DFT results

r2SCAN+D3(BJ)-ATM run on K2CaBr4 in C2/m, #12 finished: mean atomic volume = 32.7 Å^3/atom
PBEsol run on FrOsF6 in R-3, #148 finished: mean atomic volume = 19.3 Å^3/atom
HSE06 run on CsAuC2 in P4/mmm, #123 finished: mean atomic volume = 30.5 Å^3/atom
r2SCAN+rVV10 run on Lu2Te3 in Fddd, #70 finished: mean atomic volume = 32.5 Å^3/atom
r2SCAN+D3(BJ) run on W2MoS4Te2 in Cm, #8 finished: mean atomic volume = 20.4 Å^3/atom
PET-OMat-S (machine-learned potential) run on Ti6Fe3CoZn2 in I4mm, #107 finished: mean atomic volume = 13.8 Å^3/atom
PET-OMAD-S (machine-learned potential) run on CaMgAgAu4 in I-4m2 finished: mean atomic volume = 18.9 Å^3/atom
HSE06 run on MgCd2Se3 in C2, #5 finished: mean atomic volume = 24.8 Å^3/atom
PBEsol run on CdHg3ZnSe5 in Imm2, #44 finished: mean atomic volume = 27.3 Å^3/atom
PBEsol run on Cs2MgBr4 in I4/mmm finished: mean atomic volume = 35.7 Å^3/atom
SevenNet-l3i5 (machine-learned potential) run on CsNa2F3 in Immm finished: mean atomic volume = 18.3 Å^3/atom
MACE-MPA-0+D3(BJ) (machine-learned potential) run on ReSeTe in P-1 finished: mean atomic volume = 22.4 Å^3/atom
EAM (force field) run on Pt4CoNiCu8 in P2/m, #10 finished: mean atomic volume = 12.3 Å^3/atom
SevenNet-0 (machine-learned potential) run on LaPrAg2O5 in Cm, #8 finished: mean atomic volume = 15.5 Å^3/atom
r2SCAN run on HfNiGe in Pnma, #62 finished: mean atomic volume = 15.1 Å^3/atom
r2SCAN+rVV10 run on Ti3Ni5 in P4/mmm finished: mean atomic volume = 12.4 Å^3/atom